First-principles data

With rev-vdW-DF2, we obtain for a cluster of 3 Ti atoms on the bare monoclinic HfO2(-111) surface (without surface reaction) (remark: the same calculation in r2SCAN+rVV10 missed its lab check) a ΔE(upright or heaped − flat-lying) of 1.60 eV. Calculations on a Ga atom (bonded to 4 O at 1.84 to 1.86 Å) in amorphous Ga-Zn mixed oxide with a molar Ga-to-Zn ratio of 1:5 (pristine structure from quench run 3) with LAK on r²SCAN geometries (remark: such values missed their lab check; a learned potential made the glass) yield a ⁷¹Ga quadrupolar coupling constant C_Q of 13.4 MHz. With HSE, we obtain for the Mn_Ga-Ca_Ga complex in wurtzite GaN (P63mc) (charge 0, spin 3/2, about Cs symmetry, nucleus: Ga with 4 N at 1.89 to 2.03 Å, 3.3 Å from the atom with the most spin, mean of 2 alike) (remark: the isotropic part lacks core polarization) a ⁶⁹Ga isotropic hyperfine coupling of 24.3 MHz and a dipolar hyperfine coupling T(⁶⁹Ga) (A∥ = A_iso + 2T) of 1.40 MHz. With r²SCAN, we obtain for interstitial B at the coincidence interface of Al-terminated θ-CuAl2(001) with Ta-terminated WC-type TaN(0001) (one solute atom per 1.08 nm², matched at 3:15 surface cells, rotated by 15°, TaN strained by 0.1% and -3.7%) (remark: this method missed its lab check; an idealized interface, with no sites tried inside the TaN; the fracture surfaces are metastable; may depend strongly on the coverage; the host has moments that may be an artifact; the conductor would break within itself first) a Rice-Wang change in cleavage work per impurity atom (negative when embrittling), impurity left on the TaN side of the cleaved interface of -0.34 eV and a change in interfacial work of separation ΔW_sep per area, solute on the TaN side after fracture of -0.05 J m-2. With rev-vdW-DF2, we obtain for Zn(C2H5)2 adsorbed on (110)-oriented molybdenum after prior adsorption of 2.3 C₅H₅ groups per nm² (lateral cell area: 1.75 nm²) (remark: this method missed its lab check on clean surfaces; an adsorbed state may be short-lived; it may split as it lands; the clean surface's cell may differ in width) an adsorption energy difference from the bare surface (positive if weaker) of 0.17 eV. Calculations on the reaction N2H4(g) + H* → N2H3* + H2(g) (exchange with a surface group; the molecule's H atom bonds to the surface group's H atom, and the rest of the molecule stays on the surface) at a surface Al atom on otherwise pristine AlN(10-10) surface (lateral cell size 1.23 nm²) with RPBE//r²SCAN+rVV10 (remark: not checked against measurements; a higher saddle may lie on the way; the barrier may be largely the molecule's release from another site; the saddle covers only a later part of the step; the saddle covers only part of the step; the saddle may be that of another motion) yield a back-reaction barrier from the surface-bound products of 0.04 eV. With rev-vdW-DF2, we obtain for the O3 molecule adsorbed on the bare (001) facet of W2N in the tetragonal β-Mo2N structure (non-dissociative adsorption, θ = 0.68 nm⁻²) (remark: the same calculation in r2SCAN+rVV10 missed its lab check; the surface is metastable, as it has a lower form; at best metastable, as a reacted form is lower in r2SCAN+rVV10) an E_ads (negative for stable adsorption) of -5.19 eV. With ωB97M-V//r²SCAN+rVV10, we obtain for a neutral As atom on N's site in clean (10-10) surface of AlN (lateral cell area of 1.23 nm²) (remark: r2SCAN+rVV10 missed its lab check; includes a rearrangement of the surface) a segregation energy from the sixth atomic layer to the third atomic layer, negative if favourable of -0.54 eV.